orthoferrite SmFeO<sub>3</sub>; r²SCAN+U; net moment without 4f moments: 0.00 μB per formula unit
Ca6As2PBr3 (space group C2/m); r²SCAN+rVV10; mean Bader charge (Ca): 1.46 e; mean Bader charge (As): -2.01 e; mean Bader charge (P): -2.05 e; mean Bader charge (Br): -0.89 e